TeS2 (tellurium disulfide) [C2, monoclinic] by r²SCAN+D3(BJ)-ATM+SOC (remark: doubtful: the cell and its end members may not have kept one structure) -> energy of mixing from S and Te in the P3221 structure 26.75 meV/atom